formula, system, theory, remark, result
cubic BAs, "vacancy–H defect pair (Va_B–H_i), lowest-energy structure taken separately for each charge", DFT (r2SCAN), not checked against measurements, "relaxation volume in charge state -1 with the Fermi level at the valence band maximum 1.2 Å3; relaxation volume at charge -1, Fermi level at the bottom of the conduction band 2.3 Å3; lower bound over defect orientations of the formation energy change per unit tensile biaxial strain in the (001) plane, charge -1, Fermi level at VBM -46 meV/%; (dE_f/dε_∥)_max over orientations, (001) biaxial strain, tension positive, q = -1, E_F = E_VBM 45 meV/%; strain derivative of the defect formation energy for uniaxial stress along [110] (tensile strain positive), charge state -1, E_F at the VBM, minimum over defect orientations -23 meV/%; max ∂E_form/∂ε for [110] uniaxial stress, tension positive, maximum taken over orientations, charge state q = -1, ε_F = VBM 46 meV/%"
gas-phase dissociative ionization e⁻ + W(SiMe3)F5 → WF5 + SiMe3⁺ + 2 e⁻, -, B2GP-PLYP-D3(BJ)//ωB97X-D3(BJ), not checked against measurements, thermodynamic threshold (T = 0 K) 8.22 eV